With RPBE on r²SCAN geometries, we obtain for Bi at an Ti site in a-TiB<sub>2</sub> (mean over sites) (remark: not checked against measurements; a learned potential made the glass; some hops differ from the host atom's; sites were chosen for an easy hop of the host's atom) a binding energy to a neighbouring Ti vacancy (positive if they attract) of 1.09 eV.